Task: estimate the r²SCAN on r²SCAN+rVV10 geometries result for a surface Mo atom (bonded to H and 10 Mo; level with the adsorbate-free surface's top heavy atom; one of 3 alike) beside the adsorbed product of the step aniline → NHPh* + H* (aniline dissociates at a bond to H) on bare Mo(110) (coverage 0.89 per nm²) (remark: the product may have lower forms).
Answer: Mo Bader charge (ground state) 0.14 e and Bader charge of Mo with the core hole (hole charge included) -0.31 e